Simulation summary

## CaLa2As2 (space group P4/mbm, No. 127)
PBEsol results
elastic stiffness coefficient c33: 122.4 GPa
elastic stiffness coefficient c44: 41.09 GPa
Poisson's ratio νH in the Hill approximation: 0.240
longitudinal acoustic velocity (polycrystalline average): 4.453 km s⁻¹
polycrystalline transverse sound velocity: 2.605 km s⁻¹
Debye temperature from elastic wave velocities: 287.7 K

## MgPt3Ga3 (space group R-3, No. 148)
PBEsol results
elastic stiffness coefficient c33: 232.3 GPa
elastic stiffness coefficient c44: 53.81 GPa
Poisson's ratio νH in the Hill approximation: 0.332
longitudinal acoustic velocity (polycrystalline average): 4.307 km s⁻¹
polycrystalline transverse sound velocity: 2.162 km s⁻¹
Debye temperature from elastic wave velocities: 286.0 K

## BaZnBiSb (space group I4/mmm)
PBEsol results
elastic stiffness coefficient c33: 47.70 GPa
elastic stiffness coefficient c44: 22.81 GPa
Poisson's ratio νH in the Hill approximation: 0.256
longitudinal acoustic velocity (polycrystalline average): 3.091 km s⁻¹
polycrystalline transverse sound velocity: 1.770 km s⁻¹
Debye temperature from elastic wave velocities: 188.8 K

## YSc2GaC (space group P4/mmm, No. 123)
HSEsol results
elastic stiffness coefficient c33: 244.3 GPa
elastic stiffness coefficient c44: 76.49 GPa
Poisson's ratio νH in the Hill approximation: 0.165
longitudinal acoustic velocity (polycrystalline average): 7.032 km s⁻¹
polycrystalline transverse sound velocity: 4.454 km s⁻¹
Debye temperature from elastic wave velocities: 546.1 K